DFT results

HSE06 predicts that ZrTi2PdNi3P4 (space group Pm, #6) (+3% biaxial strain in the (001) plane) has a density of electronic states g(E) within roughly 0.4 eV on either side of the Fermi level of 0.224 states/eV per atom. rSCAN predicts that ZrSnSe2S2 (space group P-4, #81) (at 1.5 GPa) has a theoretical energy band gap of 1.29 eV. HSE06+BSE gives KLiWO4 (space group I-4, #82) an Eb (lowest direct exciton) of 3.031 eV, a lowest bright exciton energy of 3.750 eV and an index of refraction n at a wavelength of 589 nm accounting for electron-hole attraction of 1.657. HSE06+BSE gives SrTa2O6 (space group P-31m, #162) (+2.4% biaxial strain in the (10-10) plane) an Eb (lowest direct exciton) of 1.153 eV, a lowest bright exciton energy of 4.883 eV and an index of refraction n at a wavelength of 589 nm accounting for electron-hole attraction of 2.082. HSE06 predicts that Ni5Sn2 (space group P4/mmm, #123) has a bulk modulus B0 of 155 GPa. LDA gives Ti2FeAuCo2Al2 (space group P-4m2, #115) (remark: not the ground state; doubtful: it includes the strain energy of another functional's geometry) a heat of formation of -0.57 eV atom⁻¹. r2SCAN predicts that ZrW2 (space group Fd-3m, #227) has a ν_VRH of 0.317, a longitudinal sound velocity vl (polycrystalline) of 5.049 km s⁻¹, a vt (polycrystal) of 2.615 km s⁻¹ and a θD^el of 329.2 K. HISS gives Nb10Pb7 (space group P-31m, #162) (-2.4% biaxial strain in the (0001) plane) a density of electronic states g(E) within roughly 0.4 eV on either side of the Fermi level of 0.453 states/eV per atom, a strain energy of 18.22 meV atom⁻¹ and an avg. in-plane stress (+ = tension) of -5.810 GPa. r2SCAN50 predicts that HfZrSeO5 (space group Pm, #6) (-1.5% uniaxial strain along [010], other dimensions held) has a theoretical energy band gap of 4.33 eV. HSE06 predicts that Ba2TlNbO6 (space group R-3) (+1.6% uniaxial strain along [0001]) has a lattice parameter a of 5.918 Å, a unit cell dimension c of 14.72 Å, a theoretical density of 7.451 g/cm3, a mean nearest-neighbor separation of 2.168 Å, a min. Nb–1NN distance of 1.981 Å and a maximum first-shell Nb–neighbour separation r_max of 1.981 Å. TASK predicts that LaCoH5 (space group Immm, #71) (at 4 GPa) has a density of electronic states g(E) within roughly 0.2 eV on either side of the Fermi level of 0.083 states/eV per atom. PBEsol+DMFT predicts that Co5In2Ni (space group R3m) (-2% biaxial strain in the (10-10) plane) has a theoretical energy band gap of 0.00 eV.